DFT results

With r²SCAN, we obtain for BaNb3O7N (Cm, monoclinic) a formation energy of -2.74 eV/atom.
With r²SCAN, we obtain for BaScIn2 (P4/mmm, tetragonal) an unscreened plasma frequency of 4.02 eV, an rms electron group velocity at E_F of 4.89 ×10⁵ m/s, a λ × ρ_0 of 16.8 ×10⁻¹⁶ Ω m², a lowest plasma frequency ω_p of 3.01 eV, a max. plasma freq. of 4.44 eV and a resistivity–mean free path product along the best axis of 14.0 ×10⁻¹⁶ Ω m².